## Hf3IrGa3 (Cmcm)
r2SCAN results
states at Fermi level with spin-orbit coupling: 0.48 per eV per atom

## Nb5Ta (Cmmm)
r2SCAN results
states at Fermi level with spin-orbit coupling: 1.42 per eV per atom
cohesive energy with spin-orbit coupling: 6.55 eV/atom

## CrV6W5 (Immm)
r2SCAN results
states at Fermi level with spin-orbit coupling: 0.76 per eV per atom
cohesive energy with spin-orbit coupling: 5.81 eV/atom

## GeSc6Se3Te2 (C2/m)
r2SCAN results
states at Fermi level with spin-orbit coupling: 0.49 per eV per atom

## ZrRuRhPt (Pmmm)
r2SCAN results
states at Fermi level with spin-orbit coupling: 0.87 per eV per atom
cohesive energy with spin-orbit coupling: 6.23 eV/atom

## AgAu2Hf (Fm-3m)
r2SCAN results
states at Fermi level with spin-orbit coupling: 0.51 per eV per atom

## YCu4Au8 (I4/mmm)
r2SCAN results
states at Fermi level with spin-orbit coupling: 0.30 per eV per atom

## Hf2N (R-3m)
r2SCAN results
states at Fermi level with spin-orbit coupling: 0.47 per eV per atom
cohesive energy with spin-orbit coupling: 6.88 eV/atom